Computed values

r2SCAN+rVV10 gives NaInSn2 (space group P212121) (temperature: 300) a max. principal κ_L (300 K, BTE, r2SCAN) of 1.08 W m-1 K-1, a mean κ_lat at 300 K with no phonon–isotope scattering (r2SCAN phonon BTE) of 0.89 W m-1 K-1, a fractional four-phonon contribution to the inverse lifetime of heat-carrying phonons at 300 K from Boltzmann transport theory at the r2SCAN level of 12.0 %, a κ-weighted median phonon MFP (r2SCAN, BTE, 300 K) of 25.9 nm, an a-axis lattice thermal conductivity at 300 K (r2SCAN, phonon BTE) of 1.08 W m-1 K-1 and a κ_L along b at 300 K (r2SCAN, phonon BTE) of 0.78 W m-1 K-1.
r2SCAN predicts that orthorhombic RuIr5 (space group Cmmm) has an E_form of -0.04 eV atom⁻¹.